First-principles data

We ran DFT-LDA on RuCo in Cmmm, #65 and found that its total magnetic moment per atom is 1.05 μB/atom. We ran WC on LiCaSb in P4/nmm, #129 (+1% isotropic strain within the (001) plane) and found that its lowest ω_opt(Γ) (< 0 if imaginary) is 79.11 cm^-1. We ran GGA-PBE on Sr2RhO2S2 in Imm2 (+1.5% uniaxial strain along [001], other dimensions held) and found that its density of states within about 0.2 eV of the Fermi energy is 0.433 states/eV per atom, its spin polarisation of the electronic states near the Fermi level is -54.73 %, its largest on-site spin moment is 0.386 μB, its strain energy is 1.752 meV/atom and its stress along the uniaxial loading direction (positive for tension) is 2.098 GPa. When Na2PtH4 in I4/mmm, #139 (+3% biaxial (100) strain at constant perpendicular cell length) is calculated with GGA-PBE (remark: doubtful), the hole eff. mass (directional harmonic avg.) is 2.405 mₑ.